formula & system & functional & remark & saturation uptake per unit area, until sites run out or further molecules gain over 1.2 eV less than the first [molecules per nm²] \\
\hline
OH-terminated amorphous Al$_2$O$_3$ (7.2 OH nm⁻²) & inhibitor layer of butylphosphonic acid (bound by BuPO3H2 + OH* → PC4H10O3* + H2O), lateral cell area: 1.11 nm² & ωB97M-V//r2SCAN+rVV10 & r2SCAN+rVV10 missed its lab check on layers' densities and losses; one patch of a glass that a learned potential made; the slab has a lower form & 5.4 \\